We ran DD-PBE0 on r2SCAN geometries on an additional molybdenum atom in the amorphous Ga2O3 matrix (mean over cells' lowest sites) (remark: not checked against measurements; a learned potential made the glass; an electronic state is unsure) and found that its (4+/3+) transition level above the valence band is 2.60 eV.
When a defect pair of O at an interstitial site and H at an interstitial site (O(i)–H(i)) in β-Si3N4 (net spin 1 μB at charge -2 and 0 μB at charge -3, in a metastable form at charge -2) is calculated with r²SCAN (remark: one charge is never the lowest (negative U); the pair isn't bound at some charges; this method missed its lab check), the (2-/3-) triple acceptor level above the valence band is 2.10 eV and the (2-/3-) triple acceptor level below the conduction band is 2.89 eV.
We ran HSE06 on P at an interstitial site (P(i)) in 4H-SiC (remark: a lower state may be missing; the host's gap may be too narrow; this method missed its lab check) and found that its (3+/1+) transition level above the valence band is 1.02 eV, its (3+/1+) transition level below the conduction band is 2.12 eV, its (1+/1-) transition level above the valence band is 2.21 eV and its (1+/1-) transition level below the conduction band is 0.93 eV.
When N on O's site next to interstitial H in monoclinic HfO2 [P21/c] (in its lowest form at each charge) is calculated with r²SCAN (remark: the pair may not be bound; its two charges lie on unlike sites or axes; not checked against measurements), the (0/2-) transition level above the valence band is 3.78 eV, the pressure derivative of the (0/-2) level position above the valence-band maximum is 21 meV/GPa and the pressure coefficient of the depth of the (0/-2) charge transition level below the conduction band edge is -15 meV/GPa.
We ran rev-vdW-DF2 on F_Se point defect in suspended monolayer 2H-MoSe2 (remark: such values missed their lab check) and found that its (1+/0) donor level above the valence band is 0.77 eV, its (1+/0) donor level below the conduction band is 0.72 eV, its ε(+1/0) vs. vacuum is -4.76 eV, its (0/1-) acceptor level above the valence band is 1.73 eV, its (0/1-) acceptor level below the conduction band is -0.24 eV and its ε(0/-1) vs. vacuum is -3.80 eV.
When Si on the O site (SiO) in C-type Y2O3 is calculated with r2SCAN with HSE06 band edges (remark: an unsure finite-size correction; the host's gap may be too narrow; the carriers probably lie mostly on the host's atoms), the (4+/3+) transition level above the valence band is 3.25 eV and the (4+/3+) transition level below the conduction band is 2.40 eV.
We ran r2SCAN+rVV10 on monolayer 1T-ZrSe2 (free-standing) containing O2_Se (remark: depends on the cell's size; the same atoms are lower as another defect; one charge is never the lowest in HSE06 (negative U); such values missed their lab check) and found that its (0/1-) acceptor level above the valence band is 0.51 eV, its (0/1-) acceptor level below the conduction band is 0.33 eV and its ε(0/-1) vs. vacuum is -5.47 eV.
We ran DD-RSH-CAM on Ru at an interstitial site (Ru(i)) in A-type La2O3 (remark: a lower state may be missing; less sure for a partly filled d or f shell; r2SCAN misplaces the host's 4f levels; the host's gap may be too wide; this method missed its lab check) and found that its (4+/3+) transition level above the valence band is 1.87 eV, its (4+/3+) transition level below the conduction band is 4.42 eV, its (3+/2+) triple donor level above the valence band is 2.33 eV, its (3+/2+) triple donor level below the conduction band is 3.95 eV, its (2+/1+) double donor level above the valence band is 4.03 eV and its (2+/1+) double donor level below the conduction band is 2.26 eV.